The (111) facet of L12 CrPt$_{3}$ in Pm-3m (film 4.5 angstroms in thickness) was studied in GGA-PBEsol, where its workfunction equals 5.45 eV.

Within r2SCAN+rVV10, the (010) surface of Ag2SnSSe2 in Cmc21 (7.2 Å film) is found to have an electron affinity (EA) of 4.59 eV.

Within SOGGA, the (100) facet of monoclinic Ta$_{3}$V$_{2}$C$_{5}$ in C2/m (film 17.7 angstroms in thickness) is found to have a density of states within about 0.2 eV of the Fermi energy of 0.360 states/eV per atom.

The (11-20) surface of RuIr3 in R-3m (12.1 Å film) was studied in r²SCAN, where its γ$_{surf}$ equals 3.13 J m⁻².

Substitutional iron on the silicon site (Fe$_{Si}$) in chalcopyrite ZnSiP$_{2}$ in I-42d (1-in-8 replacement) was studied in HSE, where its substitution energy equals 2.77 eV.

The (100) facet of orthorhombic Sc$_{2}$Se$_{2}$Te in Immm (film 3.9 angstroms in thickness) was studied in r²SCAN, where its calculated energy gap equals 1.40 eV.

PrOI in Cmme was studied in HISS, where its largest local spin magnetic moment μ$_{spin}$ equals 1.913 Bohr magnetons.

Within PET-OMat-S (machine-learned potential), substitutional niobium on the tin site (Nb$_{Sn}$) in tetragonal AgInSnTe$_{4}$ in I-4 (1-in-5 replacement) is found to have a substitution energy of 0.41 eV.

Within GGA-PBEsol, a (010) slab of Fe$_{5}$Ni (around 15 Å thick, {110} surface in the parent cubic setting) (remark: not the ground state; doubtful) is found to have a density of states within about 0.2 eV of the Fermi energy of 1.509 states/eV per atom, a spin polarisation near the Fermi level of -9.76 % and a largest local spin magnetic moment μ$_{spin}$ of 2.783 Bohr magnetons.

Substitutional silver on the zinc site (Ag$_{Zn}$) in zincblende ZnO (1-in-16 replacement) was studied in r²SCAN, where its total spin magnetic moment of the cell equals 1 Bohr magnetons and its largest local spin magnetic moment μ$_{spin}$ equals 0.239 Bohr magnetons.

Within r²SCAN, a neutral hydrogen vacancy (V$_{H}$) (site 2 of 4) in alpha′-AlH$_{3}$ (supercell of 72 atoms, under aluminum-rich conditions) is found to have an E$_{f}$ of 1.30 eV.

Within r²SCAN, a neutral tellurium vacancy (V$_{Te}$) (site 1 of 2) in orthorhombic PbSn$_{2}$Te$_{3}$ in Immm (30-site supercell) is found to have a mean radial shift ⟨Δr⟩ of the defect's first neighbours (negative if inward) of -0.150 Å and a maximum change in position of a host atom of 0.383 Å.

Within LDA, the (100) facet of tetragonal Sr$_{2}$Cu$_{2}$ZnO$_{2}$Se$_{2}$ in I4/mmm (film 8.1 angstroms in thickness) is found to have a VBM depth below vacuum of 3.84 eV.

Y3Sc2AlIn2N8 in P2/m was studied in HSE, where its calculated energy gap equals 2.21 eV.

The (10-10) facet of trigonal Ru$_{2}$RhAl$_{3}$ in P-3m1 (film 10.9 angstroms in thickness) was studied in HSE (remark: doubtful: it includes the strain energy of another functional's geometry), where its γ$_{surf}$ equals 2.91 J m⁻².

A neutral ruthenium antisite on the tungsten site (Ru$_{W}$) (site 1 of 3) in orthorhombic W$_{3}$MoRu$_{12}$ in Pmm2 (32-atom cell, chemical potentials of the pure elements) was studied in HSE (remark: doubtful: it includes the strain energy of another functional's geometry), where its E$_{f}$ equals 0.12 eV.